[rVV10] aluminium thiophosphate (AlPS4) (C2/m, No. 12), neutral sulfur-site vacancy (3-fold site), 48-atom cell, μ_i = μ_i(pure element): E_form = 1.18 eV
[r2SCAN] Ca2BN (C2/m), neutral Ca interstitial, 24-atom cell, from the pure elements: E_form = 3.27 eV
[PBEsol] TiIrAl3 (Pm-3m, No. 221), neutral iridium-on-titanium antisite defect, 30-atom cell, μ_i = μ_i(pure element): E_form = -0.41 eV
[r2SCAN] La4Cu4O4SSe3 (P4mm, No. 99), neutral interstitial sulfur, 32-atom cell, μ_i = μ_i(pure element): E_form = 1.62 eV
[r2SCAN] ZrNi4Cu (F-43m), neutral Cu-on-Zr antisite, 24-atom cell, from the pure elements: E_form = 3.98 eV
[HSE06] FeRh2Al3 (P4/mmm), neutral Fe vacancy, 24-atom cell, from the pure elements (remark: doubtful: it includes the strain energy of another functional's geometry): E_form = 0.31 eV
[HSE06] Pd13In3 (Amm2, No. 38), neutral palladium-site vacancy (site 5 of 7), Pd-rich environment, 32 atoms per supercell (remark: doubtful: it includes the strain energy of another functional's geometry): E_form = 1.36 eV
[HSE06] AuCuSn2 (P1), neutral Sn interstitial, 24-atom cell, from the pure elements (remark: doubtful: it includes the strain energy of another functional's geometry): E_form = 1.28 eV
[SCAN+rVV10] CoCu2Al4 (R-3m, No. 166), neutral cobalt-on-copper antisite defect, 28-atom cell, μ_i = μ_i(pure element) (remark: doubtful: it includes the strain energy of another functional's geometry): E_form = -0.19 eV
[HSE06] La3RhAl3Ge2 (P31m, No. 157), neutral lanthanum-site vacancy, 27-atom cell, μ_i = μ_i(pure element) (remark: doubtful: it includes the strain energy of another functional's geometry): E_form = 3.77 eV
[vdW-DF2] Ti2TaSn (P4_2/mmc, No. 131), neutral tantalum-site vacancy, 32-atom cell, μ_i = μ_i(pure element) (remark: doubtful: it includes the strain energy of another functional's geometry): E_form = 0.17 eV
[PBEsol] W2Ag2CuAl3 (P4mm, No. 99), neutral copper-on-tungsten antisite defect (next to 4 Ag and 8 Al), 32-atom cell, μ_i = μ_i(pure element): E_form = -0.90 eV
[PBEsol] Fe3Co8Ga5 (R-3m, No. 166), neutral iron-site vacancy (site 1 of 2), 48-atom cell, μ_i = μ_i(pure element): E_form = 2.12 eV
[r2SCAN-L] Ga6P2AsSb3 (P1, No. 1), neutral gallium-site vacancy (site 3 of 6), 24-atom cell, μ_i = μ_i(pure element) (remark: doubtful: it includes the strain energy of another functional's geometry): E_form = 2.52 eV
[PBEsol] SrAsH (P2_1/m, No. 11), neutral strontium-site vacancy, 48-atom cell, μ_i = μ_i(pure element): E_form = 4.69 eV
[r2SCAN] Ta5Si3N (P6_3/mcm, No. 193), neutral tantalum-site vacancy (17-fold site), 36-atom cell, μ_i = μ_i(pure element): E_form = 2.28 eV